First-principles data

Compound	Space group	Case	Method	Remark	Result
AlI3* → AlI2* + I* on Al/Co-terminated CoAl(110) with 3.3 preadsorbed PF3 per nm²	-	periodic surface cell of 0.91 square nanometres	rev-vdW-DF2	the layer rearranges into a higher form than its reference, and a lower one may exist	stretched Al-I bond length in the TS geometry (bond breaking) 3.74 angstrom; absolute value of the transition-state imaginary frequency, frozen slab 33 cm-1; q_ads(TS), net Bader charge 0.28 e; ZPE(TS) − ZPE(reactant state) -0.01 eV
non-polar orthorhombic (Pbcn) Hf0.75Zr0.25O2 with Mg on 3.12% of the cation sites and compensating vacancies on 1.56% of the O sites	-	stress-free, one quasi-random Hf23Zr8MgO63 cell	DFT (PBEsol)	not checked against measurements	ΔE vs. Pca2_1 83.1 meV per formula unit
ordered Hf0.5Zr0.5O2	Cmmm, #65	chromium on the zirconium site (Cr_Zr)	G0W0 from r2SCAN + r2SCAN relaxation energies	less sure for a partly filled d or f shell; the host's gap may be too narrow; not converged with the cell's size; not checked against measurements	E(+/2+) - E_VBM 0.86 eV
amorphous TiSi2O6	-	one CO2 molecule, at one cell's lowest site, centred 2.98 Å from the nearest atom of the undisturbed glass, closest contact O to Ti 2.88 Å	PBE0-D3(BJ) on r2SCAN+rVV10 geometries	not checked against measurements; a learned potential made the glass; for the intact gas, which may also react with the glass	E(host + dissolved gas) − E(host) − E(free gas) -0.48 eV
rhombohedral LaAlO3	R-3c	C on La's site	HSE06 hybrid DFT	-	shortest C–O bond length, q = +1 1.27 angstrom; displacement of C from the lattice site in charge state +1 1.60 angstrom; shortest C–O bond length, q = -1 1.34 angstrom; displacement of C from the lattice site in charge state -1 1.10 angstrom; shortest C–O bond length, q = -2 1.51 angstrom; displacement of C from the lattice site in charge state -2 1.15 angstrom
the gas-phase ligand exchange Ir(acac)(cod) + Al(CH3)2Cl → Ir(cod)Cl + Al(acac)(CH3)2	-	acac: acetylacetonate, cod: 1,5-cyclooctadiene	transition-state theory with Eckart tunneling on r2SCAN-D4//ωB97X-D3(BJ)	not checked against measurements; in ωB97M-V at 300 °C it's limited by collisions, so only an upper bound; one step's saddle wasn't found in DFT; overstated, as the saddle lies below the reactants; the pair may be trapped as a complex	decadic logarithm of the reaction rate constant in cm³ per molecule per second at 100 °C in the high-pressure limit -9.6; decadic logarithm of the reaction rate constant in cm³ per molecule per second at 200 °C in the high-pressure limit -9.6; decadic logarithm of the reaction rate constant in cm³ per molecule per second at 300 °C in the high-pressure limit -9.8; decadic logarithm of the reaction rate constant in cm³ per molecule per second at 400 °C in the high-pressure limit -10.5
scandium diffusion along the Σ11 (113)[1-10] symmetric tilt grain boundary in face-centered cubic rhodium	-	-	RPBE	the same calculation in r2SCAN missed its lab check	Arrhenius activation energy for diffusion along [1-10], including any point-defect formation term 2.24 eV; Arrhenius activation energy for diffusion along [33-2], including any point-defect formation term 2.89 eV; change in diffusion activation energy from bulk to boundary (direction of lowest activation energy) -1.00 eV; ΔQ + E_seg for the direction of lowest activation energy, with ΔQ = Q_gb − Q_bulk -1.24 eV
sapphire (Al2O3)	-	sodium on the aluminum site (Na_Al), N↑ − N↓ equivalent to 2 μB at q = 0 and 1 μB at q = -1	HSE06 + one-dimensional multiphonon theory	the carrier changes its orbital on the way; from an extrapolated curve; near or past the s-wave limit, so it only shows fast capture; such values missed their lab check badly, and real capture can be far faster	direct multiphonon hole capture cross-section at 300 K, charge state -1 1.1e-13 cm²; direct multiphonon hole capture cross-section at 150 K, charge state -1 2.2e-13 cm²; direct multiphonon hole capture cross-section at 450 K, charge state -1 6.5e-14 cm²; direct multiphonon hole capture coefficient at 300 K for the defect in charge state -1 8.5e-07 cm³/s; activation energy of the hole capture cross section near 300 K for charge state -1 -0.03 eV
Al2SiO5/GaN(0001) interface with a nearby oxygen vacancy	-	0.8 Å into amorphous Al2SiO5 from interface 1, Ga face (0001) of GaN against Al2SiO5, site bonded to 2 Al + 1 Ga	HSE06 hybrid DFT	one site in one model	total spin magnetisation in charge state 0 0.00 μ_B; shortest Ga-Al distance across the vacancy in charge state 0 2.73 angstrom
RuAl	Pm-3m, #221	boron atoms inserted at random interstitial positions, concentration of 6.1 per 100 host sites	DFT (PBEsol)	-	shortest B–B distance 3.01 angstrom; minimum interatomic distance r_min for B-Al pairs 1.96 angstrom; minimum interatomic distance r_min for B-Ru pairs 1.98 angstrom; shortest Al–Al distance 2.42 angstrom; minimum interatomic distance r_min for Al-Ru pairs 2.38 angstrom; shortest Ru–Ru distance 2.83 angstrom
monoclinic ZrO2	P2_1/c, #14	barium on the zirconium site (Ba_Zr), N↑ − N↓ equivalent to 2 μB at q = +2 and 1 μB at q = +1	r2SCAN + one-dimensional multiphonon theory with HSE06 coupling	the same atoms are lower as another defect; one charge would lose its carrier to a band; the host also self-traps holes; from an extrapolated curve; such values missed their lab check badly, and real capture can be far faster	direct multiphonon hole capture cross-section at 300 K, charge state +1 1e-20 cm²
wurtzite AlN	P63mc	Hf on Al's site next to Y on Al's site, charge -1, spin 1, about Cs symmetry, nucleus: Hf with 5 N at 2.08 to 2.85 Å, part of the defect and with the most spin	r2SCAN on HSE06 geometries	-	integrated spin magnetization in the atom's Voronoi volume 0.635 electrons